First-principles data

gaseous Zr(NH2)2(NMe2)⁺, singlet, cation of: diamido(dimethylamido)zirconium / ωB97X-D3(BJ) / minimum center–ligand bond length r(Zr–N): 1.962 angstrom / longest Zr–N distance from the central atom to a ligand: 1.995 angstrom / smallest N–Zr–N valence angle: 118 degrees / widest N–Zr–N angle: 119 degrees
gaseous Zr(NHEt)(NMe2)3 / PBE0-D3(BJ) / shortest centre–ligand Zr–N bond length: 2.042 angstrom / upper end of the range of central Zr to ligand N distances: 2.063 angstrom / IAO net atomic charge on the central zirconium atom: 1.39 e / Q_Bader of the central Zr: 2.40 e
gaseous Zr(NHiPr)(NMe2)3 / PBE0-D3(BJ) / shortest centre–ligand Zr–N bond length: 2.041 angstrom / upper end of the range of central Zr to ligand N distances: 2.064 angstrom / IAO net atomic charge on the central zirconium atom: 1.39 e / Q_Bader of the central Zr: 2.40 e
gaseous Zr(NEt2)4 / PBE0-D3(BJ) / shortest centre–ligand Zr–N bond length: 2.055 angstrom / upper end of the range of central Zr to ligand N distances: 2.067 angstrom / IAO net atomic charge on the central zirconium atom: 1.35 e / Q_Bader of the central Zr: 2.39 e